Computed values

CuY<sub>3</sub>Se<sub>6</sub> (P-1, triclinic) was studied in PET-MAD-S 1.6 (machine-learned potential), where its atomic volume equals 25.4 A^3/atom.
Sr3Al2O6 (I4/mmm) (-2.4% biaxial strain in the (100) plane) was studied in PBEsol+D3(BJ), where its directionally averaged hole effective mass (harmonic mean) equals 1.049 mₑ.